Formula	Symmetry	System	Method	Remark	Result
HgZn3S4	Pmn21	-	r2SCAN+rVV10	-	net magnetic moment 0.00 μB per atom
InZr3S6	P-31m	-	r2SCAN	-	bulk modulus 29 GPa
CsXe34I	P-6m2	(20-21)-oriented surface	r2SCAN+rVV10	-	surface energy 0.08 J/m²
Ca3Mg3Te2O12	P1	-	r2SCAN+rVV10	-	density 4.72 g/cm³; energy above competing phases 30 meV/atom; cohesive energy 5.10 eV/atom
NiZnAs	P-42m	(100)-oriented surface, spin polarization neglected	r2SCAN	perhaps lowered by a distortion	surface energy 0.79 J/m²
CrPdP	P-62m	-	PBEsol	-	volume 13.6 Å³ per atom
Bi2B3Br3	P1	-	r2SCAN+rVV10	-	volume 27.5 Å³ per atom
Tm2BiAuV4O16	P-4m2	-	r2SCAN	-	formation energy -2.45 eV per atom